Calculated properties

Q: What does PBE0-D3(BJ)//ωB97X-D3(BJ) give for the product complex of the gas-phase ligand exchange Sb(N(CH3)2)3 + Al(CH3)3 → Sb(N(CH3)2)2(CH3) + Al(N(CH3)2)(CH3)2 (singlet state) (remark: not checked against measurements)?
A: The enthalpy at 298 K relative to the separated reactants is -195.8 kJ/mol.

Q: What does LDA give for a bilayer of PtSSe (Se-Pt-S from the bottom) on HfS2 midway between AbC AbC and AbC BcA stacking (sites lettered from the bottom, anions in capitals, strained to a common lattice) (remark: not checked against measurements)?
A: The energy relative to AbC AbC stacking is 30.68 meV per unit cell, the interlayer spacing between the facing atomic planes is 3.003 Å and the electrostatic potential step (vacuum above minus below) is -597.4 mV.

Q: What does LAK on r2SCAN geometries give for a Ga atom (bonded to 4 O; 3.74 Å from the defect) at an O vacancy (charge +2; the missing O was bonded to 2 Ga and 1 Zn; nearest metals Ga at 2.0 Å, Zn at 2.5 Å, Zn at 3.1 Å, Ga at 3.2 Å and Zn at 3.4 Å) in amorphous mixed oxide of indium, gallium and zinc in the atomic proportions 1:3:6 (remark: such values missed their lab check; a learned potential made the glass; includes a lasting rearrangement of the glass)?
A: The quadrupole coupling C_Q of ⁷¹Ga is -13.4 MHz.

Q: What does a mean-field microkinetic model on rev-vdW-DF2 (worse than guessing on published processes) give for Mo growth on Mo(111) by thermal ALD, half-cycle A: Mo(C6H6)2, half-cycle B: O2 (doses: 10 Pa for 2 s then 100 Pa for 10 s, with 5 s purges) (remark: this model missed its lab check; the growth of metal is probably false, as such processes give oxides; the model has no sink for the precursor's carbon, so any that stays limits growth; saturation is unsure, as dense layers rebuild the surface; rests on which adsorbates are assumed to crowd each other; the precursor may go on decomposing, so the real window may end far lower; the film may be impure)?
A: The lowest temperature of the ALD window (scanned from 50 to 400 °C) is 300 °C.

Task: estimate the PBEsol ΔSCF on HSE06 geometries result for an N atom (bonded to 3 Si at 1.70 to 1.92 Å; 2.7 Å from the defect's centre; 1.0 Å into the amorphous Si3N4 from the interface) at an O vacancy (charge -1; spin moment 1 μB; 0.4 Å into the amorphous SiO2 from the interface) in a stack of SiO2 on Si3N4 (remark: atoms' shifts narrowly missed their lab check; one small model of the interface; the mean of any spin-split line; the carrier is trapped on other atoms nearby).
Answer: core-level N 1s binding-energy shift (relative to the mean line inside the amorphous Si3N4 without the defect) -0.83 eV

Task: estimate the rev-vdW-DF2 result for the surface reaction NH3* → NH2* + H* on CsCl-type RuSi (110), Ru/Si-terminated, carrying 6.2 N per nm² beforehand (0.97 nm² surface supercell) (remark: this method missed its lab check on clean surfaces' barriers; the surface itself rearranges).
Answer: activation barrier from the adsorbed reactant 1.41 eV and energy of the transition state less that on the clean surface, both relative to the gas -0.40 eV

Q: What does HSE06 give for an N vacancy with added H near the interface of Al2O3 on GaN(0001) (0.9 Å into the GaN from interface 2, the N face, (000-1), of GaN against Al2O3) (remark: one site in one model; includes a wider rearrangement of the stack; the passivant doesn't stay bonded at the defect; an unsure charge correction; not checked against measurements)?
A: The passivation reaction energy (negative if exothermic) exchanging atoms with H2 molecules (Fermi level at mid-gap of GaN) is -0.05 eV.

Task: estimate the r2SCAN+rVV10//rev-vdW-DF2 result for AlH(CH3)2 adsorbed on Al-terminated θ-CuAl2(001) precovered with 1.1 iPr-amd per nm² (1.83 nm² cell, iPr-amd: N,N'-diisopropylacetamidinate) (remark: the same calculation in rev-vdW-DF2 missed its lab check on clean surfaces).
Answer: adsorption energy (negative if bound) -1.74 eV

Q: What does HSE06 give for an O vacancy near the interface of SiO2 on 4H-SiC(1-100) (1.3 Å into the amorphous SiO2 from interface 1, at a site bonded to 2 Si) (remark: one site in one model; shallow levels aren't counted)?
A: The stable charge across the gap of 4H-SiC is 0.00 e.

Q: What does HISS give for near-interface V_O in a HfO2/SiO2/Si(110) heterostructure (a-SiO2 on the top Si(110) face, 1.9 Å into the SiO2 from interface 1, site coordination 2 Si) (remark: one site in one model; a nearby site is lower; a lower state of another sort isn't counted; the defect moves or rebonds away from this site; not converged with the cell's size; the same calculation in HSE06 missed its lab check)?
A: The effective correlation energy U (charge +1) is -1.29 eV.

Task: estimate the PBEsol on r2SCAN geometries result for W-site P in amorphous W2C (average over sites) (remark: not checked against measurements; a learned potential made the glass).
Answer: substitution energy (against bulk P and bulk W) 0.52 eV

Q: What does PBEsol give for the band of the S-H stretch of hydrogen-bonded SH2 bonded to Zn (the higher in wavenumber of 2 such; one mode per cell) on H2S-covered zinc-blende ZnS(110) (one molecule per topmost Zn, degree of dissociation into SH and H equal to 1/3) (1.2 nm² supercell)?
A: The mean length of the stretching bonds is 1.402 Å.

Task: estimate the r2SCAN+rVV10 result for polar orthorhombic (Pca21) ZrO2 with Tb on 12.5% of the cation sites and compensating vacancies on 3.12% of the O sites (stress-free, one quasi-random Zr28Tb4O62 cell, single domain, axis 1 the long one and 3 along the polarization as counted from fluorite) (remark: not checked against measurements; a more distorted form of the stress-free polar phase is lower).
Answer: elastic constant C44 70 GPa, elastic constant C55 67 GPa and elastic constant C66 98 GPa

Task: estimate the r2SCAN result for Ga vacancy point defect near the junction of InP(001) and In0.5Ga0.5As lattice-coherent with it in the plane (2.3 Å into the In0.5Ga0.5As from interface 1, at a site bonded to 4 As, Fermi level at the VBM of In0.5Ga0.5As, against α-Ga) (remark: one site in one model; the defect moves or rebonds away from this site; not checked against measurements).
Answer: formation energy (charge +3) 3.67 eV

Q: What does HSE06 on r2SCAN geometries give for an H atom (neighbours In at 1.95 Å (which has 5 O), In at 1.98 Å (5 O); nearest O at 2.59 and 2.63 Å) at an O vacancy holding one H (charge +1; as H on metal; the missing O was bonded to 3 In and 1 Zn; nearest metals In at 2.0 Å, In at 2.1 Å, Zn at 2.5 Å, In at 2.6 Å and Zn at 3.2 Å) in amorphous mixed oxide of indium, gallium and zinc in the atomic proportions 2:1:3 (remark: such values missed their lab check, which had only other elements; a learned potential made the glass)?
A: The quadrupole coupling C_Q of ²H is 0.057 MHz and the field-gradient asymmetry η is 0.07.

Q: What does CCSD(T)//ωB97X-D3(BJ) give for the gas-phase dissociation SnMe2(OMe)2 → SnMe(OMe)2 + CH3 (remark: not checked against measurements)?
A: The bond dissociation energy at 0 K is 2.95 eV.

Task: estimate the r2SCAN+rVV10//rev-vdW-DF2 result for conversion of the ring species cyclo[CCHCHCHCH]* to cyclo[CCCHCHCH]* with release of H* onto Ir(100) (remark: the same calculation in rev-vdW-DF2 missed its lab check).
Answer: activation barrier from the adsorbed reactant 0.50 eV

Q: What does HSE06 give for a beryllium-on-yttrium substitution in rhombohedral yttrium oxyfluoride (space group R-3m) (remark: not checked against measurements)?
A: The lowest stable charge is -1 e.

Q: What does r2SCAN+rVV10//rev-vdW-DF2 give for CNH2* decomposition to NH2* + C* on Si-terminated HfSi (210) (axes ordered b < c < a) (remark: not checked against measurements; the surface itself rearranges)?
A: The reaction energy (each species adsorbed separately) is 0.15 eV.

Task: estimate the rev-vdW-DF2 result for the band of the Mo-N stretch of N bonded to two C and Mo (one mode per cell) at the reacting site after the step O-H* + Mo(NtBu)2(NMe2)2 → O-Mo(NtBu)2(NMe2)* + HNMe2 on α-cristobalite SiO2(101) slab bearing 4.9 single silanols (≡Si-OH) per square nanometer of surface (1.6 nm² supercell) (remark: not checked against measurements; the product may have lower forms).
Answer: infrared intensity (per cell, field normal to the surface) 0.0 km/mol

Task: estimate the PBEsol result for the band of the rock of CH3 bonded to C (mixed with the O-C stretch of CH2 bonded to C and O; C-C stretch of CH3 bonded to C; the 2nd highest in wavenumber of 3 such; 3 modes per cell) at the reacting site after the step O-H* + Si(OEt)4 → O-Si(OEt)3* + EtOH on a-InGaZnO4 terminated by OH at an areal density of 6.9 nm⁻² (1.2 nm² supercell) (remark: not checked against measurements; one small patch, and a learned potential made the glass; the product may have lower forms; rough, from few k-points).
Answer: infrared intensity (per cell, summed over both in-plane directions) 300 km/mol

Task: estimate the LDA result for HfO2 in the polar orthorhombic Pca2_1 structure with N substituted on 1.56% and H on 1.56% of the anion sites (zero stress, Hf32O62NH supercell, homogeneous switching via Pbcm with O atoms crossing the cation planes) (remark: not checked against measurements).
Answer: switching barrier 156.3 meV per formula unit, energy of the reversed state relative to the start, with the dopants left in place 5.2 meV per formula unit and spontaneous polarization (half the charge switched along c) 67.0 μC/cm²

Q: What does harmonic transition-state theory on r2SCAN+rVV10//rev-vdW-DF2 give for SiH2F* → SiH2* + F* on Pt(111) (remark: the same calculation in rev-vdW-DF2 missed its lab check on barriers; only an estimate, as no saddle converged; further bonds break past the saddle)?
A: The log10 of the forward rate constant in s⁻¹ (200 °C) is -0.7, the log10 of the forward rate constant in s⁻¹ (300 °C) is 1.8 and the log10 of the forward rate constant in s⁻¹ (400 °C) is 3.5.

Q: What does HSE06 give for B on Mo's site in α-MoO3 (space group Pnma) (remark: a further charge may be stable)?
A: The highest stable charge is 2 e and the lowest stable charge is -3 e.